First-principles data

- otherwise H-covered Si(001)-2×1, reaction GeH3SiH3(g) → GeH3* + SiH3* (dissociative adsorption) at the two atoms of one dimer (bare Si and bare Si), 2.36 nm² cell: HSE06-D3(BJ)//r2SCAN+rVV10 with a ωB97M-V cluster correction (remark: not checked against measurements) adsorption energy before reaction (negative if bound) -0.62 eV, reaction energy (from the separated reactants to the product) -2.80 eV
- the reaction CH3NH2* → CH3* + NH2* on Sc/Si-terminated ScSi(010) (axes c < a < b): harmonic transition-state theory on r2SCAN+rVV10//rev-vdW-DF2 (remark: the same calculation in rev-vdW-DF2 missed its lab check on barriers) log10 of the forward rate constant in s⁻¹ (200 °C) -0.2, log10 of the forward rate constant in s⁻¹ (300 °C) 2.2, log10 of the forward rate constant in s⁻¹ (400 °C) 3.8, log10 of the backward rate constant in s⁻¹ (300 °C, per site at unit coverages) -10.0, log10 of the reaction probability per collision from the gas (300 °C) -3.7
- H-decorated V_N near the interface between HfO2 and GaN(0001), 1.5 Å inside GaN from interface 1, HfO2/GaN on the (0001) Ga face: r2SCAN (remark: one site in one model; shallow levels aren't counted; the passivant doesn't stay bonded at the defect; includes a wider rearrangement of the stack; its depth differs with its charge) stable charge with the Fermi level at the VBM of GaN 4 e, stable charge with the Fermi level at the CBM of GaN 0.00 e
- baddeleyite (zirconium dioxide), Cl-La pair (Cl(O)–La(Zr)), charge -1, spin 1/2, on the O site with 3 Zr at a mean 2.09 Å, about C1 symmetry, nucleus: Cl with 2 Zr at 2.46 to 2.49 Å, 2 O at 2.60 to 2.67 Å and 1 La at 2.78 Å, part of the defect, 2.49 Å from the atom with the most spin: HSE06 net spin on the atom (in its Voronoi cell) 0.014 electrons, net p spin on the atom (in its PAW sphere) -0.003 electrons, net d spin on the atom (in its PAW sphere) 0.003 electrons
- corundum (aluminum oxide), Te at the O position, total magnetization (μB): 1 for q = +3, 0 for q = +2, metastable minimum for q = +2: r2SCAN + one-dimensional multiphonon theory with HSE06 coupling (remark: one charge is never the lowest (negative U); the repulsion is overstated; such values missed their lab check badly, and real capture can be far faster) direct multiphonon capture cross-section at 300 K (hole capture at charge +2) 7.1e-24 cm²
- bare Mo(110), band of the twist of CH2 bonded to C and three Mo (mixed with the rock of CH3 bonded to C; antisymmetric deformation of CH3 bonded to C; one mode per cell) at the reacting site before the step Et* + H* → C2H6 (earlier: C2H6 dissociates at a bond to H), 1.1 nm² cell: PBEsol (remark: such values missed their lab check in r2SCAN+rVV10) harmonic wavenumber 1108 cm-1
- a-In–Ga–Zn–O with cation ratio In:Ga:Zn = 1:1:2, Zn atom (bonded to 5 O; to 4 O without the defect; 2.45 Å from the defect) at an O vacancy with one H 4.8 Å away (charge -1; as H on metal; the missing O was bonded to 1 In and 2 Zn; the metals nearest to the vacant site are In at 1.4 Å, Zn at 2.0 Å, Zn at 2.5 Å, Zn at 3.1 Å and Zn at 3.3 Å): r2SCAN (remark: such values missed their lab check; a learned potential made the glass; metals trap two of the electrons, and in HSE06 such forms are almost never as stable as charge +1) quadrupole coupling C_Q of ⁶⁷Zn 31.7 MHz, field-gradient asymmetry η 0.20
- indium zinc oxide (amorphous, 1 In per 3 Zn), O atom (bonded to 4 Zn; 2.77 Å from the defect) at interstitial H (charge -1; as H on metal; nearest metals Zn at 1.6 Å, Zn at 1.7 Å, Zn at 2.8 Å, Zn at 3.1 Å and Zn at 3.2 Å): r2SCAN (remark: such values missed their lab check; a learned potential made the glass; usually not the lowest form at this charge; includes a lasting rearrangement of the glass) quadrupole coupling C_Q of ¹⁷O 1.88 MHz, field-gradient asymmetry η 0.19
- the aqueous half-reaction [TiOF(OH)3]²⁻ + H⁺ + e⁻ ⇌ [TiF(OH)4]²⁻: ωB97M-V/C-PCM//B3LYP-D4 with no outer waters (remark: the same calculation in ωB97M-V/SMD missed its lab check) standard reduction potential vs SHE -0.58 V
- 4H-SiC [P63mc], Be on Si's site next to Ge on Si's site, 4H polytype, charge -1, spin 1/2, on the hexagonal site of Si and the hexagonal site of Si, about C1 symmetry, nucleus: C with 1 Be at 1.83 Å, 2 Si at 1.84 Å and 1 Ge at 1.94 Å, 3.11 Å from the atom with the most spin: PBEsol on HSE06 geometries isotropic ¹³C hyperfine coupling a 18.4 MHz, axial ¹³C hyperfine coupling b (A∥ = a + 2b) 9.35 MHz, net spin on the atom (in its Voronoi cell) 0.092 electrons
- hydroxylated hexagonal La2O3(0001) (10.0 OH/nm²), F atom (in F5W; bonded to W, and to 2 La of the surface) of the adsorbed product of the step O-H* + WF6 → O-WF5* + HF, adsorbed at a surface density of 0.83 × 10¹⁴ per cm²: PBEsol ΔSCF on r2SCAN+rVV10 geometries (remark: its lab check passed, but had no case like this; one of several forms of this termination; the surface is metastable, as it has a lower form; the product may have lower forms; a little less sure, as it converged slowly) core-level F 1s binding energy (from the vacuum level of the adsorbate-free surface, calibrated to one measured line) 687.91 eV
- diffusion of subsurface N toward the Ru(10-10) surface, N coverage 4.3 atoms/nm² (3 per cell), most weakly bound atom moving from its most stable subsurface site (depth ≤ 2.15 Å) to its most stable surface site, the rest staying adsorbed: BEEF-vdW + harmonic transition-state theory on rescaled rev-vdW-DF2 geometries and vibrations (remark: not checked against measurements) log10 of the rate constant in s⁻¹ (200 °C) 12.7, log10 of the rate constant in s⁻¹ (300 °C) 12.8, log10 of the rate constant in s⁻¹ (400 °C) 12.8
- the reaction MoCl5* → MoCl4* + Cl* on Si-terminated Mo3Si(110) precovered with 14.8 H per nm², 1.35 nm² cell: harmonic transition-state theory on RPBE//rev-vdW-DF2 (remark: the layer rearranges into a higher form than its reference, and a lower one may exist; a lower path, on which other bonds change too, may exist; any barrier to entering the layer is left out; may be too fast, as any rise to the separated fragments isn't counted) log10 of the reaction probability per collision from the gas (300 °C, if the layer doesn't block it) 0.0
- β-Si3N4(0001) surface with 6.0 NH2/nm² and 6.0 NH/nm², reaction Ga-N-H* + Ti(NMe2)4 → Ga-N-Ti(NMe2)3* + HNMe2 (next cycle's ligand exchange; following N-H* + GaMe3 → N-GaMe2* + CH4 and then N-GaMe2* + NH3 → N-GaMe(NH2)* + CH4 and then N-GaMe(NH2)* + NH3 → N-Ga(NH2)2* + CH4; the grafted Ga is bonded to one N and one NH2 of the surface), 1.50 nm² surface cell: transition-state theory on HSE06-D3(BJ)//r2SCAN+rVV10 (remark: r2SCAN+rVV10 missed its lab check on barriers) log10 of the rate constant of crossing the barrier in s⁻¹ (from the adsorbed state, 100 °C) 3.1, log10 of the rate constant of crossing the barrier in s⁻¹ (from the adsorbed state, 200 °C) 5.1, log10 of the rate constant of crossing the barrier in s⁻¹ (from the adsorbed state, 300 °C) 6.5, log10 of the rate constant of crossing the barrier in s⁻¹ (from the adsorbed state, 400 °C) 7.5
- wurtzite AlN [P63mc], Zn on Al's site next to a vacancy of Al, in its lowest form at each charge: DD-r2SCAN (remark: the pair may not be bound; not checked against measurements) relaxation volume (charge -2, Fermi level at the valence band top) 8.7 Å³, relaxation volume (charge -2, Fermi level at the conduction band bottom) -5.4 Å³, slope of the formation energy with tensile biaxial strain in the (001) plane (charge -2, Fermi level at the valence band top) -431 meV/%, slope of the formation energy with tensile strain under uniaxial stress along [100] (charge -2, Fermi level at the valence band top, minimum over orientations) -175 meV/%, slope of the formation energy with tensile strain under uniaxial stress along [100] (charge -2, Fermi level at the valence band top, maximum over orientations) -143 meV/%
- Si-O bond breaking by HF2⁻(aq) in SiO2 modeled as a SiF3-OSiH3 cluster, plus 2 explicit H2O, etchant conc. 1 M, proceeding associatively: ωB97M-V/C-PCM//B3LYP-D4 (remark: this method missed its lab check) Gibbs energy of the fourth transition state relative to the separated reactants (Si-O breaks, 25 °C) -22.7 kJ/mol, Gibbs energy of the product complex relative to the separated reactants (25 °C) -40.5 kJ/mol
- water-induced Si–Br bond scission in the Si(SiH3)3–Br cluster model of post-halogen-etch Si in aqueous media, 2 additional explicit water molecules, pure water, associative mechanism: ωB97M-V/SMD//B3LYP-D4 (remark: this method missed its lab check; no saddle was found, so a constrained structure stands in for it) Gibbs energy of the first transition state relative to the separated reactants (Si-O forms, 25 °C) 25.4 kJ/mol
- gas-phase WOF4 + CH3C(O)OH ⟶ WO(CH3C(O)O)F3 + HF: collision-limit rate theory on ωB97M-V//ωB97X-D3(BJ) (remark: this method missed its lab check on rates; no saddle was found, and the real rate may be far lower; a second search found a slower path, over a saddle) log10 of an upper bound on the rate constant in cm³ molecule⁻¹ s⁻¹ (100 °C, high-pressure limit) -10.9, log10 of an upper bound on the rate constant in cm³ molecule⁻¹ s⁻¹ (200 °C, high-pressure limit) -10.8, log10 of an upper bound on the rate constant in cm³ molecule⁻¹ s⁻¹ (300 °C, high-pressure limit) -10.8, log10 of an upper bound on the rate constant in cm³ molecule⁻¹ s⁻¹ (400 °C, high-pressure limit) -10.7
- gas-phase dissociative ionization e⁻ + Hnacnac → CH3NC(CH3)CHCCH3 + NHMe⁺ (rearranged) + 2 e⁻, parent molecule: N,N'-dimethyl-2,4-pentanediimine (enamine): CCSD(T)//ωB97X-D3(BJ) thermochemical threshold energy at 0 K 10.34 eV
- one Mg atom on free-standing monolayer 1H-MoTe2 with two Te vacancies, one in each face and as close as they can be: r2SCAN+rVV10 (remark: not checked against measurements; may not be converged; assumes that the spin changes freely; leaving the opening costs more) barrier to pass through the sheet from where it lands 0.72 eV
- ZrCl4 adsorbed on Pt(111)-(2×2)-O with 0.25 ML O in fcc hollows, 0.94 intact molecules per nm²: vdW-DF2 (remark: not checked against measurements; a bond of the surface opens) adsorption energy (negative if bound) -1.12 eV
- gas-phase protolysis Nb((CH3)3CN)(N(CH3)2)3 + (CH3)2NNH2 → Nb(CH3N(CH3)NH)((CH3)3CN)(N(CH3)2)2 + HN(CH3)2: ωB97X-D3(BJ) reaction entropy at 298 K and 1 bar -15.6 J/(mol K), zero-point contribution to the reaction enthalpy 1.4 kJ/mol
- Ir [Fm-3m], cleavage through a sheet of Pb on Ir sites in the (111) plane, 3.91 Pb per nm² or 1 per 4 primitive cells of the plane, neutral cell, cut between atomic planes 2.22 Å apart: r2SCAN+rVV10 on r2SCAN geometries (remark: the same calculation in r2SCAN missed its lab check) change in the relaxed work of separation per Pb atom (its segregation energy from the crystal to the new surface, negative if it embrittles) -3.30 eV, relative change in the relaxed work of separation (from the pure crystal's) -35.1 %
- monoclinic hafnia [P21/c], Lu-Cu pair (Lu(Hf)–Cu(i)), charge -1, spin 1/2, about C1 symmetry, nucleus: Cu with 4 O at 1.96 to 2.34 Å, 3 Hf at 2.59 to 2.74 Å and 1 Lu at 2.64 Å, part of the defect and with the most spin: HSE06 (remark: transition-metal guests' couplings missed their lab check; this charge is never the stable one) isotropic ⁶³Cu hyperfine coupling a 1935 MHz, axial ⁶³Cu hyperfine coupling b (A∥ = a + 2b) 43.5 MHz
- low quartz (silicon dioxide), Ge-Cu pair (Ge(Si)–Cu(i)), charge state +1: r2SCAN Bader charge of O (one atom 1.2 Å from the defect's centre) -1.44 e, Bader charge of O (one atom 1.6 Å from the defect's centre) -1.46 e, Bader charge of O (one atom 2.6 Å from the defect's centre) -1.44 e, Bader charge of Si (one atom 2.7 Å from the defect's centre) 3.25 e, Bader charge of Si (one atom 2.9 Å from the defect's centre) 3.25 e, Bader charge of O (one atom 2.9 Å from the defect's centre) -1.43 e
- gaseous GeH(OH), name: hydrido(hydroxo)germanium: G0W0@ωB97X-D3(BJ)//ωB97X-D3(BJ) (remark: not checked against measurements) binding energy of occupied level 6 (counted from the highest, with levels of like energy grouped) 30.8 eV
- W2C (tungsten semicarbide) [P-31m], vacancy-mediated migration of K, substitutional on the W site, paired with V_W: optB86b-vdW on r2SCAN geometries (remark: the same calculation in r2SCAN missed its lab check) activation energy of diffusion at a fixed vacancy concentration 2.67 eV
- cleavage of the Ga–O bond of [Ga(OH)3-OSi(OH)3]⁻ (a cluster model for gallium silicate) by HF2⁻ in water, microsolvated by 3 extra waters, 1 mol/L etchant, metal binds the entering ligand first: r2SCAN-D4/SMD//B3LYP-D4 (remark: this method missed its lab check; continuum solvation is poor at so high a charge; includes the metal's uptake of water; the metal may hold too few waters; forms with a further bridge, which can be much lower, were left out) Gibbs energy of the third transition state relative to the separated reactants (Ga-O breaks, 25 °C) 18.9 kJ/mol
- clean GaN(10-10) surface, surface Ga atom (bonded to H and 3 N; 0.2 Å above the adsorbate-free surface's top heavy atom) beside the adsorbed product of the step H2 → H* + H* (H2 dissociates at a bond to H), adsorbed at a surface density of 1.01 × 10¹⁴ per cm²: HSE06 ΔSCF on r2SCAN+rVV10 geometries (remark: its lab check passed, but had no case like this; its calibration, in a metal, may not carry over; the product may have lower forms) core-level Ga 2p3/2 binding energy (from the vacuum level of the adsorbate-free surface, calibrated to one measured line) 1121.78 eV
- MoP (molybdenum phosphide) [P-6m2], diffusion of interstitial Cl, along the migration path, Cl displaces a host P atom and occupies its site: RPBE on rescaled r2SCAN geometries (remark: not checked against measurements; the small cell strains the saddle, raising its energy; reaching this path from the most stable site may cost more) migration barrier for diffusion in three dimensions (without zero-point energy) 2.47 eV, migration barrier for diffusion in three dimensions (with zero-point energy from r2SCAN) 2.45 eV
- Al3Sc (scandium trialuminide) [Pm-3m], randomly placed Ni atoms on Al sites, c = 2.9/100 per lattice site, or 4% relative to Al sites only: PBEsol shortest distance from Ni to the nearest Ni 2.97 Å, shortest distance from Ni to the nearest Sc 2.84 Å, shortest distance from Ni to the nearest Al 2.64 Å, shortest distance from Sc to the nearest Sc 3.97 Å, shortest distance from Sc to the nearest Al 2.75 Å, shortest distance from Al to the nearest Al 2.70 Å
- H at the Σ13 (510)[001] symmetric tilt grain boundary in fcc Cu, interstitial, 1.02 solute atoms per nm²: r2SCAN + Landauer transport (remark: this method missed its lab check on pure metals' clean boundaries; may not be converged) specific resistance added to the clean boundary's 0.024 fΩ m², specific resistance 0.137 fΩ m², mean electron reflection probability 13.4 %, Landauer conductance per area 0.9783 ×10¹⁵ S/m²